First-principles data

At the r²SCAN level, monoclinic Ga₉In₂Zn₁₀Cu₃La₆ (space group No. 3) (close pair) shows an a-axis lattice constant of 6.109 Å, a lattice constant b of 10.62 Å, a unit cell dimension c of 9.648 Å and a d_min(In–In) of 3.845 Å.

At the HSE level, orthorhombic aluminium orthovanadate (space group No. 63) shows an a-axis lattice constant of 5.487 Å, a lattice constant b of 8.089 Å, a unit cell dimension c of 5.838 Å, a crystal density of 3.638 g/cm3, a mean nearest-neighbor separation of 1.728 Å and a minimum interatomic distance of 1.637 Å.

According to HSE, a P-for-Se substitution (3-fold site) in monoclinic Bi₂Se₃O₁₀ (space group No. 15) (1 in 6) has an a-axis lattice constant of 15.96 Å, a lattice constant b of 8.072 Å, a unit cell dimension c of 8.176 Å, a ⟨d⟩ from the doped site to its 3 NNs of 1.542 Å and a ΔV_atom/V_atom of 4.817 %.

At the r²SCAN level, a Se-for-S substitution (site 3 of 3) in hexagonal AlLa₃MgS₇ (space group No. 173) (1 in 14) shows an a-axis lattice constant of 10.26 Å, a unit cell dimension c of 6.181 Å, an average distance from the dopant site to its nearest neighbor of 2.384 Å and a ΔV_atom/V_atom of 0.972 %.

According to r²SCAN, a Ge-for-Ga substitution (site 1 of 2) in monoclinic Ga₂In₄PAs₅ (space group No. 6) (12.5% Ge) (remark: doubtful: the k-mesh, or the interpolation on it, may be too coarse) has an a-axis lattice constant of 7.296 Å, a lattice constant b of 4.204 Å, a unit cell dimension c of 10.27 Å and a ⟨d⟩ from the doped site to its 4 NNs of 2.512 Å.

According to r²SCAN, monoclinic Al₂Ga₃P₂As₃ (space group No. 8) has an a-axis lattice constant of 13.10 Å, a lattice constant b of 3.950 Å and a unit cell dimension c of 9.675 Å.

At the r²SCAN level, tetragonal Al₄Ga₃P₂As₅ (space group No. 119) shows an a-axis lattice constant of 3.971 Å and a unit cell dimension c of 39.28 Å.

At the GGA-PBEsol level, hexagonal Fe₃VZr₂ (space group No. 194) shows an a-axis lattice constant of 5.016 Å and a unit cell dimension c of 7.748 Å.